First-principles data

According to r2SCAN, MnScN2 (space group I41/amd) has a net magnetic moment of 0.00 μB/atom.